Calculated properties

PBEsol gives Si substituting for Fe in rhombohedral BiFeO3 (R3c) (1 in 6) (remark: doubtful: the moment doesn't fit the electron count, so bands are partly filled on this k-mesh) a calculated widest gap near the Fermi level of 0.649 eV and a calculated gap between filled and empty levels of 0.000 eV.
HISS gives Cs4LiNi5S8 (Cm, #8) (well-separated dopants) a calculated widest gap near the Fermi level of 1.579 eV, a calculated gap between filled and empty levels of 0.575 eV and a largest spin moment on one atom of 0.285 μB.